DFT results

- SnNiSrSi (#6): optB86b-vdW (remark: doubtful: it includes the strain energy of another functional's geometry) mixing energy relative to SrNiSi2 and SrNiSn2 in the Cmcm structure 53.13 meV atom⁻¹
- Al2Ag2Ca (#129): GGA-PBEsol volume 20.2 Å³ per atom
- RhScAs (#62), (001) facet, 15.0 Å thick film: r²SCAN mean nearest-neighbour (NN) spacing 2.567 Å, z_max − z_min of the slab's atomic positions 13.74 Å, separation of the closest pair of atoms 2.399 Å
- Y2CF2, (11-20) film, about 7 Å thick, orientation given in the ordered crystal's axes, with lutetium in place of the outermost yttrium: HSEsol ionization energy 3.72 eV
- KTe (P63/mmc), (11-20) surface, 13.9 Å film: LDA calculated minimum vertical band gap 0.561 eV
- Ti3GeC (#63), (110) facet, 6.0 Å thick film: HSE electronic density of states near the Fermi level (within about 0.2 eV) 0.399 states/eV per atom
- PtFe2 (#227): r²SCAN+rVV10 electronic density of states near the Fermi level (within about 0.4 eV) 0.474 states/eV per atom, degree of spin polarisation around E_F -47.86 %, largest local magnetic moment (spin contribution) 2.850 Bohr magnetons
- CuAu4 (#139), (001) facet, 9.7 Å thick film: HSE calculated E_g 0.00 eV
- AgTl2VCl6, (10-10) film, about 12 Å thick (on the ordered crystal's own axes), with F for the outermost Cl: HISS largest local magnetic moment (spin contribution) 1.564 Bohr magnetons
- montebrasite (LiHAlPO5), substitutional Pb impurity at the Al site (site 1 of 2), substitution level 1/4: HSE energy of substitution 7.91 eV
- Ga5Ir6Fe (#12), substitutional Si impurity at the Ga site (site 3 of 3), substitution level 1/10: GGA-PBEsol electronic density of states near the Fermi level (within about 0.4 eV) 0.676 states/eV per atom, degree of spin polarisation around E_F -40.14 %, total spin magnetic moment of the cell 7.757 Bohr magnetons, largest local magnetic moment (spin contribution) 3.058 Bohr magnetons
- GaInO2 (#166), (10-10) facet, 3.5 Å thick film: r²SCAN work function Φ 5.27 eV
- CaMnRuSi2 (I-4m2), (100) surface, 6.0 Å film: PBEsol+DMFT calculated E_g 0.00 eV
- InPtTh (#189), neutral Th vacancy, calculated in a cell of 27 atoms: r²SCAN electronic density of states near the Fermi level (within about 0.4 eV) 0.550 states/eV per atom
- AuKTe2 (#127), (100) facet, 16.1 Å thick film: revTPSS ionization energy 5.18 eV
- Ga2In2STe3 (#160), (11-20) facet, 8.3 Å thick film: GGA-PBEsol work function Φ 4.45 eV
- Bi3Pd4SrBa2 (#21), substitutional Pb impurity at the Bi site (5-fold site), substitution level 1/9: GGA-PBEsol electronic density of states near the Fermi level (within about 0.4 eV) 0.488 states/eV per atom
- Al2AsSb (#6): HSE calculated maximum bandgap in the neighbourhood of the Fermi energy 1.327 eV, calculated electronic gap between occupied and empty levels 1.327 eV
- WNbSe2Te2 (#8), substitutional Bi impurity at the Se site (site 1 of 4), dopant: Bi, 12.5%: r²SCAN (remark: doubtful: the cells may differ in a second way, such as a distortion that only some of them made, so their differences needn't come from the stated change) electronic density of states near the Fermi level (within about 0.4 eV) 0.453 states/eV per atom
- Hg2Ag4SiGeS2Te6 (#8): GGA-PBEsol enthalpy of formation -0.11 eV per atom
- LaYAl2 (P4/mmm), Ga substituting for Al, 1 in 16: r²SCAN unit-cell edge length a 3.705 Å, unit-cell edge length c 7.413 Å, mean dopant–neighbour distance over the 13 closest atoms 3.368 Å, volumetric strain based on volume per atom -0.149 %
- Ti4BaS8 (#166), substitutional Se impurity at the S site (site 1 of 2), dopant: Se, 3.12%: r²SCAN electronic density of states near the Fermi level (within about 0.4 eV) 0.516 states/eV per atom
- hexagonal La2O3 (P-3m1), (10-11) surface, 11.8 Å film: HSE mean nearest-neighbour (NN) spacing 2.281 Å, z_max − z_min of the slab's atomic positions 11.24 Å, separation of the closest pair of atoms 2.184 Å
- YHBrI (#164): r²SCAN+D3(BJ) volume 24.4 Å³ per atom